crystal, symmetry, theory, plasma frequency [eV], rms Fermi velocity [×10⁵ m/s], resistivity times mean free path [×10⁻¹⁶ Ω m²], lowest plasma frequency [eV], highest plasma frequency [eV], resistivity times mean free path along best axis [×10⁻¹⁶ Ω m²]
Ru2Y2B2C, C2/m, r2SCAN, 3.39, 4.33, 20.2, 1.73, 4.66, 11.8
Ir6Nb3Zr, P21/m, r2SCAN, 3.39, 3.56, 17.5, 2.76, 4.27, 12.1